When Hg₂SeTe (space group P3m1, no. 156) is calculated with Stillinger-Weber (force field), the cell volume per atom is 31 A^3/atom.
When a S_{F} center (next to 1 Hg) in Cs₂HgF₄ (space group I4/mmm, no. 139) (under -1.5% of biaxial strain in the (001) plane (on the ordered crystal's own axes), 1 in 20) is calculated with hybrid DFT (HSE06), the calculated widest band gap in the vicinity of the Fermi level is 2.497 eV, the calculated energy of the lowest unoccupied state relative to the highest occupied state is 0.679 eV, the cell spin magnetic moment is 1 μB and the maximum local spin moment is 0.271 μB.
When a (010)-oriented film of KO₃Cl (about 8 Å thick, with Se for the outermost O) is calculated with DFT (LDA), the calculated lowest direct band-gap energy E_dir is 2.333 eV.
When Ta₂Nb₃N₅ (space group Amm2, no. 38) is calculated with DFT-PBEsol, the mean density of states in a window of roughly ±0.4 eV centred on E_F is 0.100 states/eV per atom.
We ran DFT (LDA) on S substituting for F in elpasolite Cs2NaYF6 (space group Fm-3m) (16.7% S) and found that its cell spin magnetic moment is 1 μB and its maximum local spin moment is 0.536 μB.
When the (110) surface plane of Ga₂NAs (space group C2/m, no. 12) (6.8 Å film) is calculated with DFT-PBEsol, the mean density of states in a window of roughly ±0.2 eV centred on E_F is 0.464 states/eV per atom.
We ran PBE+D3(BJ) on In₃GaS₄ (space group Cm, no. 8) and found that its cell volume per atom is 25 A^3/atom.
When a S_{P} center in CuAu-ordered Ga₂PAs (space group P-4m2, no. 115) (1 in 8) is calculated with MACE-MPA-0 (machine-learned potential), the substitutional energy is -0.2 eV.
We ran DFT-PBE on a N_{O} center (site 5 of 6) in MgZn₅O₆ (space group Cm, no. 8) (16.7% N) and found that its calculated energy of the lowest unoccupied state relative to the highest occupied state is 0.000 eV.
We ran LAK on the (100) surface of Cd2Zn3Se4Te (space group Imm2) (6.3 Å film) and found that its electron affinity (EA) is 3.8 eV.
When MgZn2SiO5 (space group P4/nmm) is calculated with rigid-ion Morse (force field), the cell volume per atom is 10 A^3/atom.
We ran WC on the (110) surface plane of sodium antimonite (space group C2/c, no. 15) (9.2 Å film) and found that its electron affinity (EA) is 2.2 eV.